Relaxed structures from a DFT study of W on Si's site paired with one Si vacancy in WSi2 (I4/mmm)

They can include metastable forms and reference structures, such as a clean host or a free molecule. Learned potentials proposed many of the starting structures, and made any amorphous part.

A periodic cell (Si198W101), relaxed in r2SCAN:
299
Lattice="0 0 15.6073 0 -16.057 0 16.057 0 0" pbc="T T T"
W 6.43 -16.052 0.007
W 9.634 -16.055 0.001
W 12.837 -16.043 0.001
W 6.415 -12.849 0.005
W 3.198 -9.625 0.001
W 6.414 -9.636 0.002
W 9.628 -9.632 -0.001
W 3.21 -6.422 0.001
W 6.42 -6.423 0.002
W 9.633 -6.42 0.001
W 12.844 -6.416 -0.001
W 0.004 -3.203 0.005
W 3.207 -3.218 0.007
W 6.424 -3.212 0.004
W 9.635 -3.208 0.002
W 12.848 -3.202 0.002
Si 4.747 -14.455 1.288
Si 8.017 -14.45 1.292
Si 11.233 -14.445 1.287
Si 14.416 -14.407 1.252
Si 4.791 -11.256 1.3
Si 14.488 -11.276 1.301
Si 1.563 -11.204 1.252
Si 8.017 -11.244 1.291
Si 11.241 -11.239 1.285
Si 1.6 -8.021 1.287
Si 4.81 -8.032 1.291
Si 8.022 -8.031 1.291
Si 11.237 -8.025 1.29
Si 14.451 -8.028 1.285
Si 1.605 -4.805 1.292
Si 4.812 -4.812 1.294
Si 8.027 -4.815 1.292
Si 11.243 -4.81 1.291
Si 14.456 -4.805 1.291
Si 4.815 -1.603 1.3
Si 8.025 -1.6 1.294
Si 11.244 -1.598 1.291
Si 14.468 -1.579 1.3
Si 1.611 -1.534 1.288
W 0.441 -13.285 2.338
Si 6.41 -16.051 2.613
Si 9.635 -16.055 2.612
Si 12.86 -16.052 2.607
Si 0.108 -15.976 2.592
Si 3.174 -16.019 2.601
Si 3.131 -12.953 2.592
Si 6.403 -12.858 2.611
Si 9.632 -12.845 2.609
Si 12.859 -12.838 2.596
Si 3.207 -9.648 2.607
Si 6.415 -9.641 2.61
Si 9.633 -9.637 2.609
Si 12.854 -9.642 2.601
Si 16.05 -9.647 2.596
Si 0 -6.419 2.609
Si 3.21 -6.423 2.612
Si 6.421 -6.424 2.612
Si 9.635 -6.423 2.61
Si 12.85 -6.421 2.609
Si 0.013 -3.191 2.611
Si 3.206 -3.198 2.613
Si 6.425 -3.213 2.613
Si 9.636 -3.209 2.612
Si 12.853 -3.203 2.61
W 4.827 -14.455 3.92
W 8.034 -14.453 3.905
W 11.249 -14.451 3.9
W 14.468 -14.445 3.893
W 1.6 -11.256 3.893
W 14.471 -11.259 3.869
W 4.803 -11.248 3.901
W 8.025 -11.243 3.901
W 11.242 -11.241 3.897
W 1.606 -8.037 3.9
W 4.816 -8.031 3.902
W 8.027 -8.031 3.901
W 11.243 -8.031 3.898
W 14.453 -8.03 3.897
W 1.608 -4.822 3.905
W 4.819 -4.82 3.905
W 8.031 -4.819 3.903
W 11.243 -4.815 3.901
W 14.455 -4.813 3.901
W 1.611 -1.615 3.92
W 4.825 -1.613 3.909
W 8.033 -1.607 3.905
W 11.243 -1.604 3.902
W 14.46 -1.591 3.901
W 1.698 -14.543 4.097
Si 0.004 -12.849 5.143
Si 3.242 -12.852 5.23
Si 6.423 -12.851 5.192
Si 12.866 -12.852 5.178
Si 9.638 -12.847 5.189
Si 0.007 -9.654 5.178
Si 3.214 -9.642 5.189
Si 6.417 -9.643 5.188
Si 9.636 -9.638 5.187
Si 12.862 -9.65 5.176
Si 0.002 -6.426 5.189
Si 3.212 -6.427 5.192
Si 6.423 -6.426 5.191
Si 9.637 -6.425 5.189
Si 12.85 -6.424 5.187
Si 0.006 -3.211 5.192
Si 3.218 -3.218 5.198
Si 6.426 -3.214 5.194
Si 9.638 -3.211 5.191
Si 12.855 -3.204 5.188
Si 3.266 -0.053 5.244
Si 0.007 -0.03 5.23
Si 6.43 -0.006 5.198
Si 9.639 0.001 5.192
Si 12.854 -0.002 5.189
Si 4.826 -14.456 6.533
Si 8.032 -14.452 6.515
Si 11.247 -14.451 6.51
Si 14.464 -14.456 6.513
Si 1.611 -11.252 6.513
Si 4.822 -11.242 6.519
Si 8.03 -11.242 6.511
Si 11.245 -11.242 6.506
Si 14.46 -11.248 6.498
Si 1.606 -8.034 6.51
Si 4.817 -8.032 6.512
Si 8.029 -8.032 6.51
Si 11.245 -8.033 6.506
Si 14.454 -8.033 6.506
Si 1.607 -4.82 6.515
Si 4.82 -4.822 6.516
Si 8.031 -4.819 6.513
Si 11.244 -4.817 6.51
Si 14.454 -4.817 6.511
Si 1.611 -1.614 6.533
Si 4.834 -1.622 6.529
Si 8.034 -1.608 6.516
Si 11.244 -1.605 6.512
Si 14.454 -1.61 6.519
Si 1.617 -14.462 6.581
W 0.003 -12.848 7.801
W 3.224 -12.839 7.828
W 6.429 -12.845 7.808
W 9.637 -12.845 7.801
W 12.85 -12.842 7.796
W 3.215 -9.633 7.804
W 6.425 -9.634 7.804
W 9.635 -9.634 7.799
W 12.848 -9.636 7.795
W 16.055 -9.638 7.796
W 0.001 -6.425 7.801
W 3.213 -6.426 7.805
W 6.426 -6.425 7.804
W 9.636 -6.424 7.801
W 12.847 -6.423 7.799
W 0 -3.217 7.808
W 3.218 -3.221 7.812
W 6.43 -3.218 7.809
W 9.637 -3.213 7.804
W 12.847 -3.213 7.804
W 3.231 -0.019 7.834
W 6.433 -0.005 7.812
W 9.638 0 7.805
W 12.845 -0.002 7.804
W 16.051 -0.012 7.828
Si 1.611 -14.456 9.115
Si 4.825 -14.454 9.107
Si 8.031 -14.452 9.097
Si 11.242 -14.451 9.091
Si 14.45 -14.451 9.095
Si 1.607 -11.238 9.095
Si 4.822 -11.238 9.102
Si 8.03 -11.239 9.094
Si 11.24 -11.239 9.087
Si 14.451 -11.239 9.087
Si 1.606 -8.03 9.091
Si 4.818 -8.029 9.095
Si 8.029 -8.029 9.093
Si 11.241 -8.029 9.088
Si 14.452 -8.028 9.087
Si 1.607 -4.819 9.097
Si 4.82 -4.82 9.098
Si 8.032 -4.82 9.096
Si 11.241 -4.817 9.093
Si 14.451 -4.818 9.094
Si 1.609 -1.613 9.107
Si 4.825 -1.613 9.108
Si 8.032 -1.607 9.098
Si 11.242 -1.606 9.095
Si 14.45 -1.61 9.102
Si 0 -12.845 10.41
Si 3.215 -12.845 10.425
Si 6.422 -12.845 10.42
Si 9.632 -12.844 10.413
Si 12.842 -12.844 10.408
Si -0.001 -9.63 10.408
Si 3.212 -9.633 10.413
Si 6.421 -9.634 10.417
Si 9.632 -9.632 10.412
Si 12.843 -9.631 10.406
Si -0.001 -6.42 10.413
Si 3.212 -6.421 10.416
Si 6.423 -6.423 10.417
Si 9.634 -6.422 10.415
Si 12.844 -6.419 10.412
Si 0 -3.21 10.42
Si 3.212 -3.212 10.423
Si 6.424 -3.212 10.421
Si 9.635 -3.211 10.417
Si 12.846 -3.209 10.417
Si 0 -0.003 10.425
Si 3.216 -0.004 10.431
Si 6.424 0 10.423
Si 9.633 0 10.416
Si 12.845 0 10.413
W 1.606 -14.451 11.715
W 14.439 -14.45 11.689
W 4.822 -14.449 11.707
W 8.029 -14.45 11.707
W 11.235 -14.449 11.701
W 1.605 -11.227 11.689
W 4.818 -11.235 11.707
W 8.026 -11.238 11.705
W 11.233 -11.235 11.696
W 14.444 -11.232 11.694
W 1.605 -8.023 11.701
W 4.817 -8.026 11.706
W 8.026 -8.027 11.706
W 11.236 -8.024 11.7
W 14.447 -8.021 11.697
W 1.605 -4.817 11.707
W 4.818 -4.819 11.709
W 8.029 -4.817 11.707
W 11.239 -4.814 11.706
W 14.45 -4.814 11.705
W 1.604 -1.61 11.707
W 4.824 -1.612 11.709
W 8.031 -1.606 11.709
W 11.238 -1.605 11.706
W 14.447 -1.606 11.707
Si 9.631 -16.055 12.998
Si 0.009 -16.042 13.008
Si 3.201 -16.046 13.01
Si 3.197 -12.854 13.008
Si 0.005 -12.85 12.968
Si 6.415 -12.845 13.002
Si 9.629 -12.843 12.995
Si 12.838 -12.841 12.983
Si 3.211 -9.632 12.994
Si 6.415 -9.637 13.001
Si 9.627 -9.631 12.994
Si 12.836 -9.624 12.985
Si 16.054 -9.626 12.983
Si 3.21 -6.419 12.998
Si 6.42 -6.421 12.999
Si 9.633 -6.421 12.997
Si 12.843 -6.415 12.994
Si 16.055 -6.417 12.995
Si 0 -3.203 13.002
Si 3.211 -3.205 13.004
Si 6.42 -3.208 13.003
Si 9.634 -3.208 12.999
Si 12.849 -3.203 13.001
Si 6.417 0.001 13.004
Si 12.844 0.002 12.994
Si 4.8 -14.448 14.323
Si 8.02 -14.45 14.32
Si 11.232 -14.447 14.312
Si 14.447 -14.446 14.292
Si 4.785 -11.261 14.329
Si 1.602 -11.235 14.292
Si 8.016 -11.242 14.319
Si 11.226 -11.23 14.308
Si 14.409 -11.197 14.294
Si 1.602 -8.02 14.312
Si 4.813 -8.029 14.319
Si 8.023 -8.029 14.319
Si 11.238 -8.026 14.316
Si 14.442 -8.014 14.308
Si 1.605 -4.808 14.32
Si 4.813 -4.81 14.322
Si 8.027 -4.815 14.32
Si 11.241 -4.811 14.319
Si 14.454 -4.804 14.319
Si 1.603 -1.588 14.323
Si 4.797 -1.585 14.326
Si 8.022 -1.601 14.322
Si 11.241 -1.601 14.319
Si 14.473 -1.573 14.329
Si 1.607 -14.452 14.423
W 15.979 -12.767 15.512
W 16.036 -16.054 15.592
W 3.209 -12.824 15.592
W 9.624 -12.842 15.605
W 12.814 -12.832 15.584
W 12.837 -9.625 15.6
W 16.045 -9.602 15.584
W 16.054 -6.412 15.605
W 3.252 -0.04 15.581

A periodic cell (Si198W101), relaxed in r2SCAN:
299
Lattice="0 0 15.6073 0 -16.057 0 16.057 0 0" pbc="T T T"
W 9.634 -12.845 -0.001
W 6.418 -9.635 -0.001
W 9.633 -9.634 -0.001
W 0.001 -6.421 0.002
W 6.422 -6.421 -0.001
W 9.633 -6.423 0
W 12.845 -6.423 0
W 0.001 -3.213 0.002
W 6.422 -3.212 -0.001
W 9.633 -3.211 0
W 12.845 -3.211 0
W 6.418 0.001 -0.001
W 9.633 0 -0.001
Si 11.231 -14.45 1.29
Si 14.441 -14.452 1.279
Si 1.771 -14.387 1.297
Si 8.007 -14.443 1.294
Si 4.712 -14.337 1.339
Si 4.712 -11.354 1.339
Si 1.771 -11.304 1.297
Si 8.007 -11.248 1.294
Si 11.231 -11.241 1.29
Si 14.441 -11.239 1.279
Si 1.617 -8.038 1.292
Si 4.812 -8.043 1.291
Si 8.023 -8.032 1.291
Si 11.236 -8.029 1.29
Si 14.451 -8.028 1.29
Si 1.608 -4.817 1.291
Si 4.816 -4.817 1.291
Si 8.026 -4.817 1.29
Si 11.238 -4.817 1.29
Si 14.453 -4.817 1.291
Si 1.617 -1.596 1.292
Si 4.812 -1.591 1.291
Si 8.023 -1.602 1.291
Si 11.236 -1.605 1.29
Si 14.451 -1.606 1.29
Si 9.625 -16.053 2.61
Si 0.008 -16.04 2.592
Si 3.227 -16.013 2.62
Si 6.41 -16.046 2.602
W 0.14 -12.846 2.608
Si 6.36 -12.845 2.62
Si 9.62 -12.845 2.61
Si 12.852 -12.845 2.604
Si 0.008 -9.651 2.592
Si 3.227 -9.678 2.62
Si 6.41 -9.645 2.602
Si 9.625 -9.638 2.61
Si 12.841 -9.634 2.609
Si 0.004 -6.426 2.609
Si 3.214 -6.428 2.61
Si 6.42 -6.425 2.61
Si 9.629 -6.424 2.61
Si 12.845 -6.424 2.611
Si 0.004 -3.208 2.609
Si 3.214 -3.206 2.61
Si 6.42 -3.209 2.61
Si 9.629 -3.21 2.61
Si 12.845 -3.21 2.611
Si 12.841 0 2.609
W 4.848 -14.498 3.939
W 11.239 -14.454 3.903
W 8.034 -14.447 3.901
W 14.432 -14.449 3.914
W 4.848 -11.193 3.939
W 8.034 -11.244 3.901
W 11.239 -11.238 3.903
W 14.432 -11.242 3.914
W 1.611 -8.029 3.9
W 4.816 -8.016 3.9
W 8.028 -8.028 3.9
W 11.237 -8.027 3.901
W 14.45 -8.036 3.901
W 1.605 -4.817 3.901
W 4.818 -4.817 3.901
W 8.028 -4.817 3.901
W 11.239 -4.817 3.9
W 14.452 -4.817 3.901
W 1.611 -1.605 3.9
W 4.816 -1.618 3.9
W 8.028 -1.606 3.9
W 11.237 -1.607 3.901
W 14.45 -1.599 3.901
W 1.59 -14.492 3.953
W 1.59 -11.199 3.952
Si 3.245 -12.845 5.092
Si 9.627 -16.054 5.19
Si 6.407 -16.041 5.19
Si 0.003 -12.845 5.236
Si 6.412 -12.845 5.195
Si 9.627 -12.845 5.191
Si 12.831 -12.845 5.203
Si 6.407 -9.65 5.189
Si 0.013 -9.635 5.203
Si 3.237 -9.613 5.209
Si 9.627 -9.637 5.19
Si 12.831 -9.623 5.195
Si 0.003 -6.427 5.189
Si 3.213 -6.424 5.191
Si 6.421 -6.425 5.189
Si 9.631 -6.423 5.19
Si 12.845 -6.423 5.19
Si 0.003 -3.207 5.189
Si 3.213 -3.21 5.191
Si 6.421 -3.209 5.189
Si 9.631 -3.211 5.19
Si 12.845 -3.211 5.19
Si 0.013 0.001 5.203
Si 3.237 -0.021 5.209
Si 12.831 -0.011 5.195
Si 8.024 -14.451 6.512
Si 11.234 -14.452 6.515
Si 14.448 -14.457 6.525
Si 1.626 -14.443 6.524
Si 4.812 -14.441 6.511
Si 4.812 -11.25 6.511
Si 1.626 -11.248 6.524
Si 8.024 -11.24 6.512
Si 11.234 -11.239 6.515
Si 14.448 -11.234 6.525
Si 1.606 -8.03 6.515
Si 4.823 -8.026 6.515
Si 8.026 -8.03 6.51
Si 11.235 -8.027 6.513
Si 14.453 -8.028 6.514
Si 1.606 -4.817 6.512
Si 4.818 -4.817 6.512
Si 8.027 -4.817 6.511
Si 11.239 -4.817 6.511
Si 14.453 -4.817 6.511
Si 1.606 -1.604 6.515
Si 4.823 -1.608 6.515
Si 8.026 -1.604 6.51
Si 11.235 -1.607 6.513
Si 14.453 -1.606 6.514
W 3.216 -12.845 7.8
W 6.431 -12.845 7.813
W 9.636 -12.845 7.805
W 12.844 -12.845 7.808
W 16.053 -12.845 7.811
W 3.213 -9.626 7.813
W 6.429 -9.627 7.808
W 9.635 -9.631 7.804
W 12.842 -9.632 7.805
W 16.052 -9.631 7.811
W -0.001 -6.421 7.803
W 3.212 -6.419 7.804
W 6.426 -6.42 7.804
W 9.634 -6.421 7.803
W 12.845 -6.421 7.803
W -0.001 -3.213 7.803
W 3.212 -3.215 7.804
W 6.426 -3.214 7.804
W 9.634 -3.212 7.803
W 12.845 -3.212 7.803
W 3.213 -0.008 7.813
W 6.429 -0.007 7.808
W 9.635 -0.003 7.804
W 12.842 -0.002 7.805
W 16.052 -0.003 7.811
Si 1.608 -14.453 9.095
Si 4.822 -14.454 9.091
Si 8.028 -14.452 9.094
Si 11.236 -14.453 9.095
Si 14.45 -14.452 9.099
Si 1.608 -11.238 9.095
Si 4.822 -11.237 9.091
Si 8.028 -11.239 9.094
Si 11.236 -11.238 9.095
Si 14.45 -11.239 9.099
Si 1.608 -8.025 9.095
Si 4.82 -8.026 9.095
Si 8.028 -8.028 9.094
Si 11.238 -8.027 9.094
Si 14.45 -8.027 9.095
Si 1.607 -4.817 9.094
Si 4.818 -4.817 9.094
Si 8.029 -4.817 9.094
Si 11.239 -4.817 9.093
Si 14.451 -4.817 9.094
Si 1.608 -1.609 9.095
Si 4.82 -1.608 9.095
Si 8.028 -1.606 9.094
Si 11.238 -1.607 9.094
Si 14.45 -1.607 9.095
Si 0 -12.845 10.414
Si 3.216 -12.845 10.41
Si 6.425 -12.845 10.414
Si 9.632 -12.845 10.415
Si 12.842 -12.845 10.416
Si 0.001 -9.631 10.414
Si 3.214 -9.632 10.413
Si 6.425 -9.633 10.413
Si 9.632 -9.633 10.415
Si 12.844 -9.633 10.415
Si 0 -6.422 10.415
Si 3.213 -6.421 10.415
Si 6.424 -6.422 10.415
Si 9.633 -6.422 10.415
Si 12.845 -6.422 10.415
Si 0 -3.212 10.415
Si 3.213 -3.212 10.415
Si 6.424 -3.212 10.415
Si 9.633 -3.212 10.415
Si 12.845 -3.212 10.415
Si 0.001 -0.003 10.415
Si 3.214 -0.002 10.413
Si 6.425 -0.001 10.413
Si 9.632 -0.001 10.415
Si 12.844 -0.001 10.415
W 1.603 -14.456 11.693
W 4.823 -14.457 11.696
W 8.032 -14.454 11.704
W 11.238 -14.452 11.703
W 14.447 -14.453 11.702
W 1.603 -11.235 11.693
W 4.823 -11.234 11.696
W 8.032 -11.237 11.704
W 11.238 -11.239 11.703
W 14.447 -11.238 11.702
W 1.605 -8.024 11.703
W 4.819 -8.023 11.704
W 8.03 -8.026 11.705
W 11.239 -8.027 11.706
W 14.45 -8.025 11.704
W 1.605 -4.817 11.705
W 4.819 -4.817 11.704
W 8.03 -4.817 11.706
W 11.239 -4.817 11.707
W 14.45 -4.817 11.706
W 1.605 -1.61 11.703
W 4.819 -1.611 11.704
W 8.03 -1.608 11.705
W 11.239 -1.607 11.706
W 14.45 -1.609 11.704
Si 3.215 -16.055 12.991
Si 0.003 -12.845 12.979
Si 3.217 -12.845 12.979
Si 6.42 -12.845 12.994
Si 9.63 -12.845 12.996
Si 12.844 -12.845 12.993
Si 0.002 -9.633 12.993
Si 3.215 -9.636 12.991
Si 6.423 -9.634 12.995
Si 9.631 -9.634 12.997
Si 12.844 -9.633 12.994
Si 0.001 -6.422 12.997
Si 3.213 -6.423 12.996
Si 6.423 -6.422 12.997
Si 9.632 -6.424 12.998
Si 12.846 -6.423 12.998
Si 0.001 -3.211 12.997
Si 3.213 -3.211 12.996
Si 6.423 -3.212 12.997
Si 9.632 -3.21 12.998
Si 12.846 -3.211 12.998
Si 0.002 -0.001 12.993
Si 6.423 0 12.996
Si 9.631 0 12.997
Si 12.844 -0.001 12.994
Si 1.608 -14.461 14.303
Si 4.832 -14.458 14.314
Si 11.233 -14.451 14.314
Si 14.45 -14.457 14.309
Si 8.023 -14.449 14.319
Si 1.608 -11.23 14.303
Si 4.832 -11.232 14.314
Si 8.023 -11.242 14.319
Si 11.233 -11.24 14.314
Si 14.45 -11.234 14.309
Si 1.609 -8.027 14.316
Si 4.82 -8.028 14.316
Si 8.019 -8.036 14.321
Si 11.237 -8.029 14.317
Si 14.46 -8.034 14.318
Si 1.609 -4.817 14.317
Si 4.817 -4.817 14.316
Si 8.026 -4.817 14.318
Si 11.238 -4.817 14.318
Si 14.453 -4.817 14.319
Si 1.609 -1.606 14.316
Si 4.82 -1.606 14.316
Si 8.019 -1.598 14.321
Si 11.237 -1.605 14.317
Si 14.46 -1.6 14.318
W 3.231 -12.845 15.49
W -0.001 -12.845 15.601
W 6.431 -12.845 15.601
W 12.829 -12.845 15.595
W 0.001 -9.626 15.599
W 3.209 -9.623 15.598
W 12.842 -9.634 15.605
W 3.213 -6.42 15.605
W 3.213 -3.214 15.605
W 0.001 -0.008 15.599
W 3.209 -0.011 15.598
W 12.842 0 15.605

A periodic cell (Si198W101), relaxed in r2SCAN:
299
Lattice="0 0 15.6073 0 -16.057 0 16.057 0 0" pbc="T T T"
W 0.008 -12.853 0.007
W 9.634 -12.843 0.001
W 6.425 -9.63 -0.001
W 9.634 -9.632 0
W 12.846 -9.633 -0.001
W 6.425 -6.423 -0.001
W 9.634 -6.422 0
W 12.844 -6.422 0
W 16.055 -6.422 0.001
W 9.635 -3.213 -0.001
W 12.842 -3.212 -0.001
W 3.222 -0.01 0.003
Si 1.678 -14.523 1.257
Si 4.819 -14.468 1.293
Si 8.024 -14.452 1.291
Si 11.231 -14.454 1.29
Si 14.419 -14.468 1.267
Si 1.623 -11.207 1.267
Si 4.824 -11.237 1.289
Si 8.025 -11.241 1.293
Si 11.234 -11.237 1.291
Si 14.452 -11.24 1.287
Si 1.609 -8.019 1.29
Si 4.821 -8.023 1.29
Si 8.027 -8.026 1.292
Si 11.238 -8.026 1.291
Si 14.449 -8.022 1.291
Si 1.607 -4.812 1.291
Si 4.818 -4.812 1.292
Si 8.026 -4.814 1.293
Si 11.238 -4.815 1.292
Si 14.453 -4.813 1.293
Si 1.623 -1.607 1.293
Si 4.814 -1.602 1.296
Si 8.024 -1.606 1.292
Si 11.235 -1.608 1.29
Si 14.449 -1.612 1.289
W 0.113 -12.957 2.641
Si 6.408 -12.861 2.612
Si 3.214 -12.845 2.595
Si 9.626 -12.848 2.613
Si 12.851 -12.841 2.604
Si 3.221 -9.624 2.61
Si 6.421 -9.635 2.614
Si 9.631 -9.633 2.613
Si 12.845 -9.632 2.612
Si 16.053 -9.639 2.604
Si 0.003 -6.414 2.613
Si 3.213 -6.415 2.612
Si 6.422 -6.413 2.613
Si 9.631 -6.419 2.613
Si 12.845 -6.419 2.613
Si 0.016 -3.196 2.612
Si 3.213 -3.203 2.608
Si 6.407 -3.194 2.615
Si 9.626 -3.209 2.613
Si 12.847 -3.208 2.614
Si 0 -0.002 2.595
Si 6.415 -0.001 2.608
Si 9.628 -0.001 2.612
Si 12.836 -0.008 2.61
Si 3.238 -0.026 2.738
W 1.633 -14.478 3.935
W 8.038 -14.454 3.902
W 11.246 -14.452 3.902
W 14.435 -14.458 3.923
W 4.854 -14.402 3.86
W 1.613 -11.222 3.923
W 4.801 -11.226 3.905
W 8.025 -11.239 3.903
W 11.241 -11.239 3.904
W 14.45 -11.238 3.916
W 1.607 -8.034 3.902
W 4.821 -8.023 3.902
W 8.028 -8.027 3.902
W 11.238 -8.026 3.902
W 14.451 -8.029 3.904
W 1.609 -4.826 3.902
W 4.813 -4.824 3.902
W 8.028 -4.816 3.902
W 11.239 -4.816 3.902
W 14.451 -4.813 3.903
W 1.557 -1.641 3.86
W 4.861 -1.648 3.867
W 8.036 -1.601 3.902
W 11.235 -1.609 3.902
W 14.438 -1.589 3.905
Si 3.241 -12.902 5.215
Si 6.41 -12.857 5.201
Si 9.628 -12.85 5.193
Si 12.834 -12.848 5.209
Si 0.004 -9.622 5.209
Si 3.235 -9.614 5.204
Si 6.419 -9.635 5.194
Si 9.63 -9.635 5.193
Si 12.836 -9.624 5.197
Si 0.005 -6.415 5.193
Si 3.212 -6.41 5.193
Si 6.418 -6.414 5.193
Si 9.63 -6.418 5.192
Si 12.847 -6.418 5.193
Si 0.012 -3.198 5.201
Si 6.412 -3.2 5.201
Si 9.626 -3.206 5.193
Si 12.847 -3.207 5.194
Si 3.211 -3.145 5.184
Si 0.057 -0.029 5.215
Si 6.357 0.001 5.184
Si 9.623 0 5.193
Si 12.826 -0.023 5.204
Si 0.003 -12.848 5.252
Si 4.71 -14.564 6.467
Si 1.699 -14.544 6.517
Si 8.008 -14.459 6.509
Si 11.234 -14.453 6.516
Si 14.461 -14.469 6.53
Si 4.815 -11.254 6.516
Si 1.624 -11.249 6.53
Si 8.023 -11.244 6.512
Si 11.235 -11.24 6.517
Si 14.452 -11.239 6.526
Si 1.609 -8.022 6.516
Si 4.82 -8.02 6.515
Si 8.026 -8.025 6.513
Si 11.236 -8.024 6.514
Si 14.452 -8.023 6.517
Si 1.615 -4.796 6.509
Si 4.808 -4.795 6.508
Si 8.023 -4.811 6.511
Si 11.238 -4.814 6.513
Si 14.456 -4.811 6.512
Si 8.008 -1.596 6.508
Si 11.233 -1.608 6.515
Si 14.466 -1.603 6.516
Si 1.719 -1.498 6.467
Si 4.711 -1.499 6.464
W 0.006 -12.851 7.808
W 3.214 -12.831 7.823
W 6.421 -12.846 7.803
W 9.634 -12.846 7.804
W 12.846 -12.845 7.809
W 0 -9.634 7.809
W 3.213 -9.626 7.807
W 6.423 -9.631 7.804
W 9.632 -9.633 7.803
W 12.845 -9.633 7.806
W 0.001 -6.422 7.804
W 3.212 -6.423 7.804
W 6.423 -6.42 7.804
W 9.633 -6.421 7.803
W 12.845 -6.42 7.803
W 0.001 -3.209 7.803
W 3.211 -3.22 7.809
W 6.42 -3.208 7.802
W 9.633 -3.211 7.804
W 12.843 -3.211 7.804
W 6.432 0.001 7.809
W 9.636 0 7.804
W 12.838 -0.001 7.807
W 16.043 -0.002 7.823
W 3.213 -0.001 7.89
Si 1.606 -14.451 9.102
Si 8.023 -14.454 9.091
Si 11.235 -14.455 9.095
Si 14.452 -14.456 9.1
Si 4.826 -14.448 9.089
Si 1.611 -11.24 9.1
Si 4.819 -11.24 9.095
Si 8.019 -11.247 9.09
Si 11.236 -11.24 9.094
Si 14.457 -11.244 9.097
Si 1.61 -8.023 9.095
Si 4.818 -8.024 9.094
Si 8.026 -8.025 9.092
Si 11.238 -8.025 9.093
Si 14.452 -8.024 9.094
Si 1.61 -4.811 9.091
Si 4.815 -4.81 9.09
Si 8.019 -4.807 9.089
Si 11.238 -4.814 9.092
Si 14.459 -4.807 9.09
Si 1.603 -1.613 9.089
Si 4.823 -1.611 9.087
Si 8.023 -1.603 9.09
Si 11.236 -1.606 9.094
Si 14.453 -1.607 9.095
Si 3.217 -12.85 10.418
Si 0.003 -12.848 10.418
Si 6.422 -12.847 10.413
Si 9.631 -12.846 10.413
Si 12.842 -12.846 10.415
Si 0.002 -9.63 10.415
Si 3.214 -9.632 10.414
Si 6.424 -9.633 10.413
Si 9.631 -9.634 10.412
Si 12.845 -9.633 10.414
Si 0.001 -6.419 10.413
Si 3.213 -6.418 10.412
Si 6.423 -6.419 10.412
Si 9.632 -6.419 10.412
Si 12.846 -6.419 10.412
Si 0.002 -3.21 10.413
Si 3.213 -3.207 10.412
Si 6.422 -3.209 10.411
Si 9.631 -3.211 10.412
Si 12.845 -3.212 10.413
Si 0.005 -0.005 10.418
Si 3.215 -0.003 10.419
Si 6.419 -0.001 10.412
Si 9.63 -0.001 10.412
Si 12.844 -0.002 10.414
W 11.238 -14.451 11.704
W 14.447 -14.45 11.706
W 1.605 -14.45 11.713
W 4.823 -14.448 11.711
W 8.032 -14.45 11.705
W 1.606 -11.235 11.706
W 4.821 -11.235 11.705
W 8.03 -11.237 11.705
W 11.238 -11.238 11.704
W 14.45 -11.238 11.706
W 1.606 -8.026 11.704
W 4.819 -8.026 11.705
W 8.03 -8.027 11.704
W 11.239 -8.027 11.704
W 14.45 -8.026 11.704
W 1.605 -4.82 11.705
W 4.82 -4.82 11.704
W 8.03 -4.818 11.704
W 11.239 -4.817 11.704
W 14.449 -4.818 11.705
W 1.604 -1.611 11.711
W 4.823 -1.611 11.71
W 8.032 -1.608 11.704
W 11.238 -1.607 11.705
W 14.447 -1.609 11.705
Si 0.002 -12.847 12.985
Si 3.216 -12.846 12.992
Si 6.425 -12.845 12.995
Si 9.632 -12.845 12.994
Si 12.842 -12.845 12.992
Si 0 -9.63 12.992
Si 3.215 -9.63 12.992
Si 6.425 -9.632 12.995
Si 9.632 -9.632 12.994
Si 12.844 -9.632 12.993
Si 0 -6.42 12.994
Si 3.213 -6.42 12.994
Si 6.424 -6.42 12.995
Si 9.633 -6.421 12.995
Si 12.844 -6.42 12.994
Si 0.001 -3.213 12.995
Si 3.214 -3.213 12.994
Si 6.425 -3.213 12.994
Si 9.632 -3.212 12.995
Si 12.844 -3.212 12.995
Si 0.001 -0.004 12.992
Si 3.218 -0.006 12.995
Si 6.426 -0.002 12.994
Si 9.632 -0.001 12.994
Si 12.842 -0.003 12.992
Si 1.616 -14.461 14.306
Si 4.826 -14.452 14.315
Si 8.028 -14.452 14.315
Si 11.234 -14.451 14.313
Si 14.444 -14.461 14.305
Si 1.616 -11.232 14.305
Si 4.824 -11.239 14.312
Si 8.028 -11.239 14.316
Si 11.234 -11.237 14.314
Si 14.445 -11.233 14.312
Si 1.607 -8.022 14.313
Si 4.821 -8.023 14.314
Si 8.029 -8.026 14.316
Si 11.239 -8.027 14.316
Si 14.45 -8.022 14.314
Si 1.607 -4.816 14.315
Si 4.819 -4.816 14.315
Si 8.028 -4.816 14.316
Si 11.238 -4.817 14.316
Si 14.451 -4.815 14.316
Si 1.607 -1.614 14.315
Si 4.827 -1.614 14.314
Si 8.028 -1.607 14.315
Si 11.236 -1.609 14.314
Si 14.451 -1.612 14.312
W 3.223 -12.838 15.588
W 6.43 -12.838 15.604
W 12.831 -12.844 15.597
W -0.001 -9.619 15.597
W 3.214 -9.628 15.603
W 3.213 -6.424 15.605
W 3.214 -3.219 15.596
W 6.429 -3.217 15.602
W 16.051 -3.218 15.604
W 6.431 -0.002 15.596
W 9.636 -0.001 15.605
W 12.84 -0.002 15.603
W 16.05 -0.011 15.588
